{"formula": "Si: silicon with 1 As added and 2 Si removed, structure 53f05a", "xc": "PBEsol", "energy difference ΔE with respect to the starting configuration [eV]": -0.74}
{"formula": "SiO2: α-quartz with 1 Ge and 3 O added, and 1 Si removed, structure 1c50db", "xc": "PBEsol", "energy difference ΔE with respect to the starting configuration [eV]": -0.32}
{"formula": "HfO2: the (−111) surface of monoclinic HfO2 with 1 Cl, 1 O and 3 H added, structure 722e74", "xc": "PBEsol", "energy difference ΔE with respect to the starting configuration [eV]": -5.07}
{"formula": "TiN: the TiN(001) surface with 1 C, 1 O and 2 H added, and 1 Ti removed, structure 714c7c", "xc": "PBEsol", "energy difference ΔE with respect to the starting configuration [eV]": -1.46}
{"formula": "Al2O3: α-Al2O3 with 1 O and 1 H added, in charge state −1, structure db44da", "xc": "PBEsol", "energy difference ΔE with respect to the starting configuration [eV]": -0.15}
{"formula": "SiC: 4H-SiC with 1 N and 1 H added, structure 29b354", "xc": "PBEsol", "energy difference ΔE with respect to the starting configuration [eV]": 0.00}
{"formula": "ZrO2: monoclinic ZrO2 with 1 Nb added, and 1 O and 1 Zr removed, in charge state +1, structure f1bf85", "xc": "PBEsol", "energy difference ΔE with respect to the starting configuration [eV]": -0.39}
{"formula": "Ru: the Ru(0001) surface with 2 C and 2 O added, structure 14e4fd", "xc": "PBEsol", "energy difference ΔE with respect to the starting configuration [eV]": 0.22}
{"formula": "GaN: GaN with 1 C and 1 Mg added, and 2 Ga and 1 N removed, in charge state −2, structure 4b38c0", "xc": "PBEsol", "energy difference ΔE with respect to the starting configuration [eV]": -0.13}
{"formula": "Cu: the Cu(100) surface with 1 Cu, 1 O and 1 H added, structure fe292b", "xc": "PBEsol", "energy difference ΔE with respect to the starting configuration [eV]": -0.97}
{"formula": "Ge: germanium with 4 O and 1 Sn added, and 1 Ge removed, structure 73fcb7", "xc": "PBEsol", "energy difference ΔE with respect to the starting configuration [eV]": -0.68}
{"formula": "In2O3: In2O3 with 1 Al, 1 N and 2 H added, and 1 In removed, in charge state −1, structure 53b12b", "xc": "PBEsol", "energy difference ΔE with respect to the starting configuration [eV]": -1.89}
{"formula": "AlN: AlN with 2 Ge added, and 2 Al and 1 N removed, in charge state +1, structure 6ea58e", "xc": "r²SCAN", "energy difference ΔE with respect to the starting configuration [eV]": -1.36}
{"formula": "BN: monolayer hexagonal BN with 3 Si added, structure 2e857d", "xc": "r²SCAN", "energy difference ΔE with respect to the starting configuration [eV]": -7.73}